{"compound": "silicon (Si)", "system": "Sb at a substitutional site next to interstitial H, N↑ − N↓ equivalent to 0 μB at q = +2 and 1 μB at q = +1", "method": "HISS + one-dimensional multiphonon theory with HSE06 coupling", "remark": "one charge is never the lowest (negative U); the pair isn't bound at some charges; from an extrapolated curve; other routes probably dominate; such values missed their lab check badly, and real capture can be far faster", "σ_n(T = 300 K) for direct multiphonon capture of an electron at a defect of charge +2 [cm²]": 9.4e-19}
{"compound": "monoclinic hafnium dioxide", "space_group": "P2_1/c", "system": "Cu atom occupying a Hf lattice site, total magnetization (μB): 2 for q = -1, 1 for q = -2, metastable minimum for q = -2", "method": "DD-r2SCAN + one-dimensional multiphonon theory with HSE06 coupling", "remark": "the spin is unsure; the host also self-traps holes; from an extrapolated curve; other routes probably dominate; depends on where the coupling is taken; such values missed their lab check badly, and real capture can be far faster", "hole capture cross-section σ_p at 300 K via direct multiphonon emission, defect charge q = -2 before capture [cm²]": 2e-17}
{"compound": "β-silicon nitride", "system": "N vacancy next to a Si vacancy, at the N site with 3 Si neighbors (average distance 1.73 Å), spin moment 1 μB in the -2 charge state and 0 μB in the -3 charge state", "method": "DD-r2SCAN + one-dimensional multiphonon theory with HSE06 coupling", "remark": "one charge is never the lowest (negative U); from an extrapolated curve; other routes probably dominate; such values missed their lab check badly, and real capture can be far faster", "hole capture cross-section σ_p at 300 K via direct multiphonon emission, defect charge q = -3 before capture [cm²]": 5.6e-23}
{"compound": "4H-SiC", "space_group": "P63mc", "system": "S on Si's site, on the quasi-cubic site of Si, net spin 0 μB at charge 0 and 1 μB at charge -1, in a metastable form at charge 0", "method": "HSE06 + one-dimensional multiphonon theory", "remark": "from an extrapolated curve; such values missed their lab check badly, and real capture can be far faster", "σ_n(T = 300 K) for direct multiphonon capture of an electron at a defect of charge 0 [cm²]": 9.7e-15, "σ_n(T = 150 K) for direct multiphonon capture of an electron at a defect of charge 0 [cm²]": 1.4e-14, "σ_n(T = 450 K) for direct multiphonon capture of an electron at a defect of charge 0 [cm²]": 7.6e-15, "electron trapping coefficient at 300 K via direct multiphonon emission, trap charge state 0 prior to capture [cm³/s]": 1.9e-07, "thermal activation energy of σ_n near 300 K, electron capture at q = 0 [eV]": -0.02}
{"compound": "InGaZnO4", "space_group": "P2/m", "system": "N on O's site next to a vacancy of O, with its cations ordered, on the O site with 2 Ga + 2 Zn neighbours at a mean 2.03 Å and the O site with 3 In + 1 Zn neighbours at a mean 2.12 Å, net spin 1 μB at charge +2 and 0 μB at charge +1, in a metastable form at charge +1", "method": "HSE06 + one-dimensional multiphonon theory", "remark": "the pair isn't bound at some charges; such values missed their lab check badly, and real capture can be far faster", "σ_n(T = 300 K) for direct multiphonon capture of an electron at a defect of charge +2 [cm²]": 3.3e-14, "σ_n(T = 150 K) for direct multiphonon capture of an electron at a defect of charge +2 [cm²]": 3.6e-14, "σ_n(T = 450 K) for direct multiphonon capture of an electron at a defect of charge +2 [cm²]": 3.2e-14, "electron trapping coefficient at 300 K via direct multiphonon emission, trap charge state +2 prior to capture [cm³/s]": 7.7e-07, "thermal activation energy of σ_n near 300 K, electron capture at q = +2 [eV]": 0.00, "hole capture cross-section σ_p at 300 K via direct multiphonon emission, defect charge q = +1 before capture [cm²]": 1.7e-19}
{"compound": "gallium(III) nitride (GaN)", "system": "N self-interstitial, N↑ − N↓ equivalent to 1 μB at q = 0 and 0 μB at q = -1", "method": "HISS + one-dimensional multiphonon theory with HSE06 coupling", "remark": "other routes probably dominate; such values missed their lab check badly, and real capture can be far faster", "σ_n(T = 300 K) for direct multiphonon capture of an electron at a defect of charge 0 [cm²]": 1.4e-19}
{"compound": "alpha-aluminium oxide", "system": "O self-interstitial, N↑ − N↓ equivalent to 1 μB at q = -1 and 0 μB at q = -2", "method": "DD-r2SCAN + one-dimensional multiphonon theory with HSE06 coupling", "remark": "one charge is never the lowest (negative U); other routes probably dominate; depends on where the coupling is taken; such values missed their lab check badly, and real capture can be far faster", "σ_n(T = 300 K) for direct multiphonon capture of an electron at a defect of charge -1 [cm²]": 1.4e-24}
{"compound": "α-quartz silicon dioxide", "space_group": "P3_221", "system": "O vacancy, total magnetization (μB): 1 for q = +1, 0 for q = 0, metastable minimum for q = 0", "method": "DD-r2SCAN + one-dimensional multiphonon theory with HSE06 coupling", "remark": "one charge is never the lowest (negative U); other routes probably dominate; such values missed their lab check badly, and real capture can be far faster", "σ_n(T = 300 K) for direct multiphonon capture of an electron at a defect of charge +1 [cm²]": 1.6e-18}